Simulation summary

When AgSn3Y3 [C2/m] is calculated with r2SCAN, the modulus of rigidity (G) is 38.5 GPa, the Young's modulus of elasticity is 98.1 GPa, the Poisson's ratio is 0.27, the ρ_calc is 6.68 g/cc, the incompressibility K is 72.1 GPa and the universal elastic anisotropy index is 0.31. We ran r2SCAN on Ba2In2Mg [C2/m] and found that its Ba-5d N(EF) per eV per Ba atom is 0.73, its In-5s N(EF) per eV per In atom is 0.023 and its In-5p N(EF) per eV per In atom is 0.84. When MnHfTaO6 [P42nm] is calculated with r²SCAN+U, the Curie–Weiss θ is -24 K. When Pt6RhSn [P4/mmm] is calculated with r2SCAN, the B0 is 234 GPa. We ran r2SCAN on Pd2O3 [Cmmm] and found that its B0 is 196 GPa. We ran r2SCAN on GaNi5S [P4/mmm] and found that its abs. cross section per particle volume (small sphere in water, 400–700 nm) is 21 μm²/μm³ and its abs. cross section per particle volume (small sphere in water, 700–1350 nm) is 3.6 μm²/μm³. We ran HSE06 on La3O7U [Cmcm] and found that its calculated smallest direct band-gap energy Eg,dir is 3.67 eV. We ran r2SCAN on F4PmRb [Pnma] and found that its energy separation between the two highest valence bands is 0.00 eV. When Mn2Se4Tl [P2/m] is calculated with r²SCAN+rVV10, the closest Mn–Se contact distance is 2.52 angstrom and the closest Tl–Se contact distance is 3.20 angstrom. We ran HSE06 on N4Na5Re [Pmmn] and found that its calculated band gap Eg is 3.1 eV. When CCrGeTi [P-3m1] is calculated with r2SCAN, the abs. cross section per particle volume (small sphere in water, 400–700 nm) is 12 μm²/μm³ and the abs. cross section per particle volume (small sphere in water, 700–1350 nm) is 5.0 μm²/μm³. We ran r2SCAN on O14RhSi2Sr8 [C2] and found that its valence-band separation Ev1 − Ev2 within the VBM spin channel is 0.03 eV. We ran r2SCAN on BaMgPdZn2 [Imm2] and found that its perceptual lightness L* is 85, its a* is -2, its CIELAB b* is 5 and its CIELAB chroma is 5. When MoRh3Zn2 [P4/mmm] is calculated with r2SCAN, the number of electrons in occupied 4d states per Mo atom is 5.0, the centre of gravity of the occupied Mo 4d states with respect to the Fermi energy is -2.78 eV, the number of electrons in occupied 4d states per Rh atom is 8.5, the centre of gravity of the occupied Rh 4d states with respect to the Fermi energy is -2.53 eV, the number of electrons in occupied 3d states per Zn atom is 10 and the centre of gravity of the occupied Zn 3d states with respect to the Fermi energy is -7.00 eV. We ran r2SCAN on Hf5MnN6 [C2/m] and found that its absolute local spin moment on Mn including SOC is 3.97 Bohr magnetons. We ran r2SCAN on AmBiO8V2 [I-4m2] and found that its absolute local spin moment on Am including SOC is 5.23 Bohr magnetons. We ran r2SCAN on CrRh4 [I4/mmm] and found that its ΔEf is -0.1 eV atom⁻¹. When Pt9Sb2Sc [P4/mmm] is calculated with r2SCAN, the atomic volume is 16 Å^3/atom. We ran r²SCAN shifted to the HSE06 gap + SOC on Li2Mo2O10U [P-1] and found that its n(589 nm) at 16° from the a axis is 1.88, its refractive index at 589 nm for light polarized at 33° to b is 1.92 and its n at 589 nm along the indicatrix axis 18° from the crystallographic c axis is 1.95. We ran r2SCAN on Mg2Rh3V [Cmmm] and found that its unscreened plasma frequency is 2.38 eV, its square root of the mean-square Fermi velocity is 3.37 ×10⁵ m/s, its product of resistivity and mean free path is 33.0 ×10⁻¹⁶ Ω m², its lowest Drude plasma frequency is 2.26 eV, its largest intraband plasma frequency is 2.51 eV and its product of resistivity and electron mean free path along the most favourable axis is 30.0 ×10⁻¹⁶ Ω m². We ran r²SCAN+rVV10 on MoS4W [Cmm2] (remark: elastically unstable) and found that its stiffness matrix element C11 is 240 GPa, its stiffness matrix element C12 is 16.3 GPa, its stiffness matrix element C13 is 59.4 GPa, its stiffness matrix element C22 is 42.5 GPa, its stiffness matrix element C23 is 6.2 GPa and its stiffness matrix element C33 is 239 GPa. When Ag2BaSb2 [P4/nmm] is calculated with r²SCAN+rVV10, the atomic volume is 27 Å^3/atom. We ran r2SCAN on AuCd3Li8 [Cm] and found that its λ_dip (reflectance) is 420 nm and its reflectance at the dip is 56 %. We ran r2SCAN on Ga4Pd2Y3 [C2/m] and found that its Vzz at the Pd nucleus is 17.6 ×10²¹ V/m², its asymmetry parameter of the electric field gradient at Pd is 0.02, its magnitude of CQ(Pd) is 281 MHz and its maximum palladium nuclear quadrupole resonance (NQR) frequency is 84.4 MHz.